At the PBEsol on r²SCAN+rVV10 geometries level, a free-standing (001) film of 4 cation layers cut from α-PbO2-type (Pbcn) SnO2 (indexed on a 4.7 × 5.7 × 5.2 Å cell, bare) (remark: not checked against measurements) shows an energy of the crystal that it was cut from relative to the bulk rutile (P42/mnm) phase of 42.4 meV per cation.

According to r²SCAN+rVV10, a freestanding (001) film of orthorhombic TiO2 (brookite, space group Pbca) with a thickness of 2 cation layers (indexed on a 9.2 × 5.4 × 5.1 Å cell, bare) (remark: not checked against measurements; these methods wrongly put other TiO2 phases below rutile) has an energy of the crystal that it was cut from relative to the bulk rutile (P42/mnm) phase of -15.8 meV per cation.